DFT results

| Crystal | System | Functional | Remark | Initial-state O 1s core-level binding energy shift relative to the O average in the defect-free film [eV] | ΔE_B(O 1s, initial state) with respect to the same site in the defect-free cell [eV] |
|---|---|---|---|---|---|
| amorphous In-Ga-Zn oxide (In:Ga:Zn = 4:2:3) | O atom (bonded to 3 In and 1 Zn; 3.73 Å from the defect) at an O vacancy with one H 3.5 Å away (charge -1; as H on metal; the missing O was bonded to 3 In and 1 Zn; the metals nearest to the vacant site are In at 1.9 Å, In at 2.2 Å, In at 2.2 Å, In at 2.4 Å and Zn at 2.9 Å) | r2SCAN | not checked against measurements; a learned potential made the glass; it may ionize in a larger cell; metals trap two of the electrons, and in HSE06 such forms are almost never as stable as charge +1; without the cell's charged background, about 0.2 eV higher per unit of positive charge; with the core hole its sign may differ | -0.18 | -0.44 |
| amorphous In-Ga oxide (In:Ga = 2:1) | O atom (bonded to 2 In and 1 Ga; 3.78 Å from the defect) at an O vacancy (charge 0; the missing O was bonded to 3 In; nearest metals In at 1.7 Å, In at 2.0 Å, In at 2.2 Å, In at 3.2 Å and In at 3.3 Å) | r2SCAN | not checked against measurements; a learned potential made the glass; with the core hole its sign may differ | -0.03 | 0.10 |
| In2O3 in the amorphous phase | O atom (bonded to 3 In; 2.75 Å from the defect) (the higher in shift of 2 such) at interstitial H (charge -1; as H on metal; nearest metals In at 2.1 Å, In at 2.2 Å, In at 2.4 Å, In at 2.5 Å and In at 3.2 Å) | r2SCAN | not checked against measurements; a learned potential made the glass; usually not the lowest form at this charge; includes a lasting rearrangement of the glass; without the cell's charged background, about 0.2 eV higher per unit of positive charge; with the core hole its sign may differ | -0.34 | 0.12 |
| amorphous In-Zn oxide (In:Zn = 1:2) | O atom (bonded to 2 In and 1 Zn; 2.85 Å from the defect) at an O vacancy (charge 0; the missing O was bonded to 3 In and 2 Zn; nearest metals Zn at 1.6 Å, In at 1.9 Å, In at 2.4 Å, Zn at 2.4 Å and In at 2.7 Å) | r2SCAN | not checked against measurements; a learned potential made the glass; includes a lasting rearrangement of the glass; with the core hole its sign may differ | -0.32 | 0.09 |
| amorphous Ga-Zn oxide (Ga:Zn = 1:5) | O atom (bonded to 1 Ga and 3 Zn; 3.64 Å from the defect) at an O vacancy holding two H (charge +2; as one H on metal and a hydroxyl; the missing O was bonded to 2 Ga and 1 Zn; nearest metals Ga at 1.7 Å, Zn at 2.0 Å, Ga at 2.9 Å, Zn at 3.0 Å and Ga at 3.3 Å) | r2SCAN | not checked against measurements; a learned potential made the glass; without the cell's charged background, about 0.2 eV higher per unit of positive charge; with the core hole its sign may differ | 0.24 | 0.16 |
| a-In-Zn-O (cation ratio In:Zn = 2:1) | O atom (bonded to 4 In; 3.04 Å from the defect) at an O vacancy (charge +2; the missing O was bonded to 3 In; nearest metals In at 2.0 Å, In at 2.0 Å, In at 2.2 Å, In at 3.4 Å and In at 3.4 Å) | r2SCAN | not checked against measurements; a learned potential made the glass; without the cell's charged background, about 0.2 eV higher per unit of positive charge; with the core hole its sign may differ | -0.06 | -0.03 |
| a-Ga-Zn-O (cation ratio Ga:Zn = 1:2) | O atom (bonded to 4 Zn; 3.62 Å from the defect) at interstitial H (charge -1; as H on metal; nearest metals Ga at 1.7 Å, Zn at 1.7 Å, Ga at 2.6 Å, Zn at 2.9 Å and Zn at 3.3 Å) | r2SCAN | not checked against measurements; a learned potential made the glass; usually not the lowest form at this charge; without the cell's charged background, about 0.2 eV higher per unit of positive charge; with the core hole its sign may differ | -0.29 | 0.14 |
| a-InGaZnO (In:Ga:Zn = 1:3:2) | O atom (bonded to 2 In, 1 Ga and 1 Zn; to 2 In and 1 Ga without the defect; 3.21 Å from the defect) at interstitial H (charge +1; as a hydroxyl; nearest metals Ga at 2.4 Å, Ga at 2.5 Å, Ga at 2.5 Å, Zn at 2.6 Å and In at 3.1 Å) | r2SCAN | not checked against measurements; a learned potential made the glass; without the cell's charged background, about 0.2 eV higher per unit of positive charge; with the core hole its sign may differ | 0.29 | 0.49 |
| a-InGaZnO (In:Ga:Zn = 1:3:6) | O atom (bonded to 2 In and 2 Zn; 3.38 Å from the defect) at an O vacancy (charge +2; the missing O was bonded to 1 Ga and 3 Zn; nearest metals Zn at 2.0 Å, Zn at 2.0 Å, Ga at 2.2 Å, Zn at 2.8 Å and Ga at 3.0 Å) | r2SCAN | not checked against measurements; a learned potential made the glass; includes a lasting rearrangement of the glass; without the cell's charged background, about 0.2 eV higher per unit of positive charge; with the core hole its sign may differ | 0.29 | 0.08 |
| amorphous Ga-Zn oxide (Ga:Zn = 2:1) | O atom (bonded to 2 Ga and 1 Zn; 2.53 Å from the defect) at an O vacancy holding one H (charge -1; as H on metal; the missing O was bonded to 2 Ga and 1 Zn; nearest metals Zn at 1.8 Å, Ga at 1.8 Å, Ga at 2.4 Å, Ga at 3.0 Å and Ga at 3.2 Å) | r2SCAN | not checked against measurements; a learned potential made the glass; it may ionize in a larger cell; metals trap two of the electrons; without the cell's charged background, about 0.2 eV higher per unit of positive charge; with the core hole its sign may differ | -0.04 | 0.17 |
| a-Ga-Zn-O (cation ratio Ga:Zn = 1:1) | O atom (neighbours Ga at 1.87 Å (which has 4 O), Zn at 1.90 Å (3 O), Zn at 1.97 Å (4 O), Zn at 2.15 Å (4 O); 2.75 Å from the defect) at an O vacancy (charge +2; the missing O was bonded to 4 Zn; nearest metals Zn at 2.3 Å, Zn at 2.5 Å, Zn at 2.7 Å, Zn at 2.7 Å and Ga at 3.3 Å) | r2SCAN | not checked against measurements; a learned potential made the glass; without the cell's charged background, about 0.2 eV higher per unit of positive charge; with the core hole its sign may differ | 0.74 | 0.82 |
| a-InGaZnO (In:Ga:Zn = 2:1:3) | O atom (bonded to 2 In and 1 Zn; to 1 In, 1 Ga and 1 Zn without the defect; 2.88 Å from the defect) at an O vacancy (charge +2; the missing O was bonded to 1 Ga and 2 Zn; nearest metals Zn at 2.0 Å, Ga at 2.4 Å, Zn at 2.7 Å, Zn at 2.8 Å and Ga at 3.3 Å) | r2SCAN | not checked against measurements; a learned potential made the glass; includes a lasting rearrangement of the glass; without the cell's charged background, about 0.2 eV higher per unit of positive charge; with the core hole its sign may differ | -0.18 | 0.10 |
| amorphous In-Ga oxide (In:Ga = 1:1) | O atom (bonded to 2 In and 2 Ga; 3.71 Å from the defect) at an O vacancy holding one H (charge -1; as H on metal; the missing O was bonded to 3 In and 1 Ga; nearest metals In at 1.6 Å, Ga at 1.7 Å, In at 2.4 Å, In at 2.4 Å and Ga at 3.6 Å) | r2SCAN | not checked against measurements; a learned potential made the glass; metals trap two of the electrons, and in HSE06 such forms are almost never as stable as charge +1; without the cell's charged background, about 0.2 eV higher per unit of positive charge; with the core hole its sign may differ | 0.48 | -0.09 |
| a-InGaZnO4 (cooling rate 3 K/ps) | O atom (bonded to 4 In; 3.69 Å from the defect) at an O vacancy (charge +2; the missing O was bonded to 2 In and 1 Ga; nearest metals In at 2.0 Å, Ga at 2.1 Å, Ga at 2.5 Å, In at 2.7 Å and Ga at 3.3 Å) | r2SCAN | not checked against measurements; a learned potential made the glass; without the cell's charged background, about 0.2 eV higher per unit of positive charge; with the core hole its sign may differ | 0.47 | 0.06 |
| a-In-Ga-O (cation ratio In:Ga = 1:5) | O atom (bonded to 2 In and 1 Ga; 2.83 Å from the defect) at interstitial H (charge -1; as H on metal; nearest metals Ga at 1.6 Å, Ga at 1.9 Å, Ga at 2.6 Å, Ga at 2.9 Å and Ga at 3.0 Å) | r2SCAN | not checked against measurements; a learned potential made the glass; usually not the lowest form at this charge; without the cell's charged background, about 0.2 eV higher per unit of positive charge; with the core hole its sign may differ | -0.91 | 0.00 |
| a-InGaZnO (In:Ga:Zn = 2:3:1) | O atom (bonded to 1 In, 2 Ga and 1 Zn; to 1 In and 3 Ga without the defect; 2.59 Å from the defect) at an O vacancy with one H 3.9 Å away (charge -1; as H on metal; the missing O was bonded to 1 In, 2 Ga and 1 Zn; the metals nearest to the vacant site are Zn at 1.5 Å, Ga at 1.8 Å, Ga at 2.1 Å, Zn at 2.6 Å and In at 3.6 Å) | r2SCAN | not checked against measurements; a learned potential made the glass; metals trap two of the electrons, and in HSE06 such forms are almost never as stable as charge +1; without the cell's charged background, about 0.2 eV higher per unit of positive charge; with the core hole its sign may differ | -0.32 | -0.06 |